Simulation summary

[DFT-PBEsol] CoNiSi (Pnma), (110) slab, t_film = 5.9 Å: density of states within about 0.2 eV of the Fermi level = 0.968 states/eV per atom, spin polarisation near the Fermi level = -39.76 %, largest spin moment on one atom = 1.100 μB
[DFT-PBEsol] CaY3 (P63/mmc): density of states within about 0.2 eV of the Fermi level = 2.025 states/eV per atom
[DFT (LDA)] Pd2AgSn (Fm-3m), (110) surface, 9.0 Å film: density of states within about 0.2 eV of the Fermi level = 0.457 states/eV per atom
[r2SCAN+rVV10+SOC] W5Mo4 (C2/m): density of states within about 0.2 eV of the Fermi level = 0.440 states/eV per atom
[DFT (r2SCAN)] Sc5Si3 (I4/mcm), (101) surface, 9.5 Å film: density of states within about 0.2 eV of the Fermi level = 0.924 states/eV per atom
[DFT-PBEsol] FeCoPt2 (Pmmm), (110) slab, t_film = 8.7 Å: density of states within about 0.2 eV of the Fermi level = 0.990 states/eV per atom, spin polarisation near the Fermi level = -57.64 %, largest spin moment on one atom = 3.013 μB
[DFT-PBEsol] Ru3Ir2NiAl2, (110)-oriented slab, approximately 8 Å thick, indexed in the ordered unit cell, with Cu on the outermost Al sites: density of states within about 0.2 eV of the Fermi level = 1.041 states/eV per atom
[vdW-DF-cx] La4N2O (R-3m), (11-20) slab, t_film = 5.4 Å: density of states within about 0.2 eV of the Fermi level = 0.751 states/eV per atom